doped AlGa3As3P layer (d = 1.5 µm, N = 1·10¹⁵ cm⁻³) by golden-rule ionisation rates on PBE orbitals with energies matched to HSE06 => electron threshold energy for impact ionization 3.18 eV
doped Al2Ga2As3P layer (d = 1.15 µm, N = 1·10¹⁵ cm⁻³) by golden-rule ionisation rates on PBE orbitals with energies matched to HSE06 => electron threshold energy for impact ionization 3.31 eV
1.5 µm of Ga2AsP, doped to 1e15 cm⁻³ by golden-rule ionisation rates on PBE orbitals with energies matched to HSE06 => electron threshold energy for impact ionization 3.38 eV